Calculated properties

otherwise clean Si(001)-2×1, with its top layer of Ge, reaction SnH2* → SnH* + H* (decomposition of an adsorbed fragment; the group's H moves to a surface Ge atom that is bonded to its site) bridging neighbouring atoms of two dimers in one row (Ge and Ge), 2.36 nm² cell by r2SCAN+rVV10 (remark: its k-points omit Γ, so the gap may be too wide; the reference surface relaxed to a lower form) => E_HOMO − E_vac of the slab before the reaction step -5.21 eV, E_LUMO of the slab vs. vacuum (before the step) -4.41 eV
bare C-type (bixbyite) In₂O₃(111), etch step *OH + *OH → *O + H2O(g) (H2O forming from OH and a neighbouring OH; once the site has reacted with 2 HF), 1.78 nm² surface cell by rev-vdW-DF2//r2SCAN+rVV10 (remark: not checked against measurements; other bonds change too; the initial surface may have a lower form) => reaction energy (to the separated products, at the best site found) 1.64 eV
α-Al2O3 (space group R-3c), C on Al's site next to Hf on Al's site, charge +1, spin 1/2, about C3 symmetry, nucleus: O with 4 Al at 1.84 to 2.00 Å, 3.86 Å from the atom with the most spin, mean of 3 alike by PBEsol on HSE06 geometries (remark: this charge is never the stable one) => isotropic hyperfine interaction with the oxygen-17 nucleus -7.98 MHz, ¹⁷O dipolar hyperfine coupling T (A∥ = a_iso + 2T) -0.88 MHz, ¹⁷O NQCC 2.49 MHz, net unpaired spin inside the atomic Voronoi polyhedron 0.006 electrons
the reaction RuOF4* → RuF4* + O* on Ru(0001) precovered with 5.9 CH3 per nm², 1.02 nm² cell by r2SCAN+rVV10//rev-vdW-DF2 (remark: the same calculation in rev-vdW-DF2 missed its lab check on clean surfaces' barriers) => activation energy from the adsorbed reactant 0.11 eV, ΔΔE_TS (covered − clean, each vs. gas phase) 0.48 eV
α-quartz SiO2 (space group P3221), C on O's site next to interstitial K, net spin 0 μB at charge +3 and 1 μB at charge +2 by HISS (remark: it has rearranged away from the named sites; the same atoms are lower as another defect; the pair isn't bound at some charges; an unsure charge correction; such values missed their lab check) => vertical emission energy for radiative electron capture at charge state +3 5.24 eV, vertical photoionization energy for hole emission from charge state +3 3.74 eV
gaseous GeH2(C2H4), name: (ethylene)dihydridogermanium by binary-encounter-Bethe (BEB) theory on G0W0 levels//ωB97X-D3(BJ) (remark: not checked against measurements) => energy of the electron-impact ionisation cross-section maximum 60 eV
a-Ga₂O₃, O atom (bonded to 3 Ga; 3.47 Å from the defect) at an O vacancy holding one H (charge +1; as H on metal; the missing O was bonded to 3 Ga; nearest metals Ga at 1.8 Å, Ga at 2.1 Å, Ga at 2.4 Å, Ga at 3.2 Å and Ga at 3.5 Å) by r2SCAN (remark: not checked against measurements; a learned potential made the glass; without the cell's charged background, about 0.2 eV higher per unit of positive charge; with the core hole its sign may differ) => initial-state oxygen 1s core-electron binding energy minus its mean value in the film without defects -0.15 eV, O 1s binding energy shift without final-state effects, relative to the same atom in the absence of the defect 0.07 eV
ferroelectric orthorhombic hafnium(IV) oxide, zirconium–hydrogen complex (Zr(Hf)–Hᵢ), charge +1, C1 symmetry, local vibrational mode: the 3rd highest of 3, a bend or wag of H across its bond to O by r2SCAN (remark: may lie within the host's longitudinal optical band) => wave number within the harmonic approximation 823 cm^-1, ω_harm (¹⁶O→¹⁸O, one O at 0.97 Å from defect H) 821 cm^-1
beta-trisilicon tetranitride, vacancy–hydrogen complex (Vac(Si)–Hᵢ), spin-polarized, total moment 0 μB at charge state -1 and 1 μB at charge state -2, not the lowest-energy structure but a metastable one at charge state -1 by DD-r2SCAN (remark: a lower electronic state was found; one charge is never the lowest (negative U); such values missed their lab check) => luminescence band width at 0 K for capture of an electron by the defect with charge -1 0.52 eV
bare Ir(111), reaction OMe* → O* + CH3* (ligand's decomposition on a metal; following MeOH → OMe* + H), 1.02 nm² cell by transition-state theory on RPBE//r2SCAN+rVV10 (remark: not checked against measurements) => log k (base 10, s⁻¹) relative to the beginning of the reaction pathway, T = 100 °C -5.0, log k (base 10, s⁻¹) relative to the beginning of the reaction pathway, T = 200 °C -1.2, log k (base 10, s⁻¹) relative to the beginning of the reaction pathway, T = 300 °C 1.3, log k (base 10, s⁻¹) relative to the beginning of the reaction pathway, T = 400 °C 3.1
unmodified aluminum (111), ordered monolayer of the carboxylic acid C7HF5O2 (R-COOH → RCOO* + ½ H2, R = pentafluorophenyl) by optB88-vdW on rev-vdW-DF2 geometries (remark: this kind of calculation missed its lab check) => surface coverage that minimizes the energy per molecule (out of 2.9, 3.63 and 4.15) 4.15 molecules/nm²
wurtzite GaN with Ca on 4.17% of the cation sites and Ge on 4.17% of the cation sites, stress-free, one quasi-random Ga44Ca2Ge2N48 cell by HSE06 on r2SCAN+rVV10 geometries (remark: this method missed its lab check) => calculated band gap (counting any defect levels) 3.1 eV
wurtzite ZnO (space group P63mc), Ag on Zn's site next to Si on Zn's site, charge +2, spin 1/2, about C1 symmetry, nucleus: Zn with 4 O at 1.96 to 1.98 Å, 3.1 Å from the atom with the most spin by PBEsol on HSE06 geometries (remark: the sign means little, as η is near 1) => zinc-67 nuclear quadrupole coupling constant (NQCC) -4.84 MHz
AlN(10-10), with one OH on each top Al and one H on each top N, Hf atom (in C8H25HfN4; bonded to 4 N, and to 2 O of the surface) of reacted Hf(NMe2)4 (split into C6H18HfN3 (on O) and C2H7N (with H from the slab, with no bond to the surface)), coverage 1.08 per nm² by HSE06 ΔSCF on r2SCAN+rVV10 geometries (remark: not checked against measurements; the surface is metastable, as it has a lower form; other products may be lower; less sure for a transition metal in a compound) => Hf 4f7/2 BE shift vs. Hf coordinated by 4 N in a free TDMAH molecule -0.56 eV
otherwise unpassivated AlAs(110) surface, reaction C2H5* + H* → C2H6(g) (recombinative desorption) at two bonded surface atoms (Al-C2H5 and As-H), 1.36 nm² surface cell by transition-state theory on r2SCAN+rVV10 (remark: this method missed its lab check on barriers; a higher saddle may lie on the way) => base-10 logarithm of the barrier-crossing rate constant in s⁻¹ at 400 °C 3.8, base-10 logarithm of the barrier-crossing rate constant in s⁻¹ at 550 °C 5.5, base-10 logarithm of the barrier-crossing rate constant in s⁻¹ at 700 °C 6.6
B-substituted InGaZnO₄ (R3m, 11.1% of the Ga sublattice, 1.4×10²¹ cm⁻³), Ga and Zn ordered into separate layers, periodic C1h impurity centers in the neutral charge state, lattice vectors from r2SCAN before doping, SOC off by LAK on r2SCAN geometries (remark: not checked against measurements; another form is close in energy, and other methods may prefer it) => energy shift of the bottom of the conduction band on doping, with the cores of the host atoms lined up -0.040 eV, spectral weight PKm(k) of the conduction band edge state 92 %, projection of the CBM state onto B 0.9 %
amorphous multicomponent oxide with In, Ga and Zn cations in a mole ratio of 3:1:1, O atom (bonded to 3 In; 3.91 Å from the defect) at an O vacancy holding one H (charge -1; as H on metal; the missing O was bonded to 2 In and 2 Zn; nearest metals Zn at 1.7 Å, In at 2.2 Å, Zn at 2.3 Å, In at 2.6 Å and Zn at 3.7 Å) by LAK on r2SCAN geometries (remark: such values missed their lab check; a learned potential made the glass; it may ionize in a larger cell; metals trap two of the electrons, and in HSE06 such forms are almost never as stable as charge +1) => C_Q (e²qQ/h) of ¹⁷O 4.09 MHz
clean (-111) facet of m-ZrO₂, band of the symmetric Hf-O stretch of O bonded to Hf and two Zr (mixed with the skeletal bend at Zr bonded to seven O; one mode per cell) at the reacting site after the step HfCl3* → HfCl2* + Cl* (earlier: HfCl4 dissociates at its bond to Cl), cell area 1.3 nm² by rev-vdW-DF2 (remark: such values missed their lab check in r2SCAN+rVV10; the product may have lower forms) => wave number (harmonic) 640 cm^-1
O₂/TiC(100) adsorption system with a bare substrate, 0.82 intact molecules per nm² by r2SCAN+rVV10 (remark: this method missed its lab check; at best metastable, as a reacted form is lower in r2SCAN+rVV10) => adsorption energy (negative if bound) -0.70 eV
CuPd (space group Pm-3m), sheared along [1-11] on (110), cell otherwise free to relax by r2SCAN => lowest phonon frequency on a small supercell's q-grid at shear strain γ = 3.5% (zone-center acoustic modes omitted, negative for an unstable mode) 0.68 THz
clean Si(001)-2×1, band of the Ge-O stretch of OH bonded to Ge (one mode per cell) at the reacting site after the step H2O(g) → OH* + H* (at neighbouring atoms of two dimers in one row (bare Ge and bare Ge)), 2.4 nm² cell by rev-vdW-DF2 (remark: not checked against measurements; the product may have lower forms) => IIR per cell (E ⊥ surface) 24 km/mol
amorphous multicomponent oxide with In, Ga and Zn cations in a mole ratio of 1:4:1, In atom (neighbours O at 2.11, 2.14, 2.19, 2.21, 2.33 and 2.45 Å; nearest metal Ga at 3.04 Å; 4.19 Å from the defect) at an O vacancy holding one H (charge 0; as H on metal; the missing O was bonded to 2 Ga and 1 Zn; nearest metals Ga at 1.8 Å, Ga at 1.9 Å, Zn at 2.1 Å, Zn at 3.5 Å and In at 3.7 Å) by r2SCAN (remark: not checked against measurements; a learned potential made the glass; it may ionize in a larger cell; this method's Ga and In couplings were 30 to 70% too small in two measured radicals; the isotropic part lacks core polarization; this form is never the stable one in HSE06) => Fermi contact term for ¹¹⁵In 62.0 MHz, smallest-magnitude principal value of the ¹¹⁵In hyperfine tensor 61.4 MHz, ¹¹⁵In hyperfine coupling tensor principal component (intermediate in magnitude) 61.5 MHz, ¹¹⁵In A-tensor principal value (largest by absolute value) 63.1 MHz
wz-AlN:Ca,Ti with 8.33% Ca and 8.33% Ti as percentages of all cation sites, (0001) film with εxx = εyy = -3% in the film plane, one Al₄₀Ca₄Ti₄N₄₈ SQS supercell, all dipoles reversed together via the layered hexagonal structure by r2SCAN (remark: not checked against measurements) => switching barrier Eb 612.2 meV per formula unit, energy difference between the reversed and initial states at fixed dopant positions 13.9 meV per formula unit, c-axis spontaneous polarization, half the polarization change on switching 141.4 μC/cm²
an Al vacancy near the interface of pseudomorphic Al0.5Ga0.5N on GaN(0001), 1.0 Å into the Al0.5Ga0.5N from interface 2, the N face, (000-1), of GaN against Al0.5Ga0.5N, at a site bonded to 4 N by HSE06 (remark: one site in one model; the defect moves or rebonds away from this site; a broken-symmetry spin state; this method missed its lab check) => effective U for charge state +1 -0.04 eV
reaction RhCl* → Rh* + Cl* on Si-terminated MnP-type RhSi(011) (axes b < a < c) precovered with 7.6 Cl per nm², surface cell area 1.58 nm² by r2SCAN+rVV10//rev-vdW-DF2 (remark: the same calculation in rev-vdW-DF2 missed its lab check on clean surfaces' barriers; the surface itself rearranges; the layer rearranges into a higher form than its reference, and a lower one may exist; the barrier may be too high, as the path starts above the reactants' lowest state; no saddle, and the path may rise further) => peak energy of the proposed reaction pathway with respect to the adsorbed reactant 2.80 eV
bilayer of a-Al₂O₃ on top of a-InGa₃Zn₂O₈, Zn atom (bonded to 5 O at 1.99 to 2.19 Å; 1.2 Å from the defect's centre; 0.9 Å into the amorphous InGa3Zn2O8 from the interface) at a Ga vacancy with added H (charge 0; 1.5 Å into the amorphous InGa3Zn2O8 from the interface) in a stack by r2SCAN ΔSCF on HSE06 geometries (remark: atoms' shifts narrowly missed their lab check; one small model of the interface; includes a wider rearrangement of the stack; atoms move off their sites) => Zn 2p core-level shift relative to the same atom in the defect-free structure -0.25 eV
hexagonal GaN (P63mc) with Ti substituting for 2.78% of the Ga atoms (1.2×10²¹ cm⁻³), periodic neutral doping, host r2SCAN lattice, single mirror plane at the site, without spin-orbit coupling by TASK on r2SCAN geometries (remark: not checked against measurements; another form is close in energy, and other methods may prefer it; dopant states pin the Fermi level, so the carrier count is an estimate) => EF − EC (rigid-band approximation, undoped host at the same electron concentration) 0.286 eV, g(EF) of the undoped host in the rigid-band model at equal electron concentration 4.2e+20 per eV per cm³
α-In₂Se₃-type monolayer Al₂SeTe₂ (Se-Al-Te-Al-Te, bottom to top), fixed-lattice homogeneous switching, polar form whose fourfold metal lies below by r2SCAN+rVV10 (remark: not checked against measurements) => switching barrier from the polar form 159.43 meV per 5-atom cell, energy barrier for back-switching from the reversed polarization 77.50 meV per 5-atom cell
GeS₂ (amorphous), one HF molecule, at the top of the barrier in one periodic cell's bottleneck, closest contact 2.42 Å between H of the gas and S of the glass, opening centred 2.71 Å from the nearest atom of the undisturbed structure by r2SCAN+rVV10 (remark: a learned potential made the glass) => highest harmonic vibrational wavenumber of the guest in the rigid glass 3870 cm^-1, harmonic vibrational frequency of the guest's 2nd highest mode with the glass atoms frozen 350 cm^-1, 3rd highest harmonic frequency of the guest (host atoms fixed) 160 cm^-1, 4th highest harmonic frequency of the guest (host atoms fixed) 110 cm^-1, 5th highest harmonic frequency of the guest (host atoms fixed) 80 cm^-1
IrO₂ (iridium(IV) oxide) (space group P4₂/mnm), rutile type, shear system (110)[001], other stress components held at zero by r2SCAN => normal strain εn across the shear plane at γ = 21% 0.9 %, normal strain εn across the shear plane at γ = 24.5% 1.4 %, normal strain εn across the shear plane at γ = 28% 2.1 %
C on O's site with added H near the interface of amorphous Al2O3 on amorphous In3GaZn2O8, 0.3 Å into the amorphous Al2O3 from interface 1 by r2SCAN (remark: one site in one model; a metastable level in HSE06; the glass itself may hold the carrier; includes a wider rearrangement of the stack; its depth differs with its charge; the same calculation in HSE06 missed its lab check) => Et − Ev (+4/+3), a-In₃GaZn₂O₈ 0.83 eV
adlayer of TiCp on Si/Ti-terminated C54-TiSi2(131) (axes a < b < c), surface cell area 1.84 nm² by rev-vdW-DF2 => work function at an adsorbate density of 0.5 nm⁻² 4.14 eV, Δq_Bader per adsorbate (mean, negative for electron gain) at 0.5 nm⁻² 0.60 e, work function at an adsorbate density of 1.1 nm⁻² 3.94 eV, Δq_Bader per adsorbate (mean, negative for electron gain) at 1.1 nm⁻² 0.55 e, work function at an adsorbate density of 1.6 nm⁻² 3.79 eV, Δq_Bader per adsorbate (mean, negative for electron gain) at 1.6 nm⁻² 0.51 e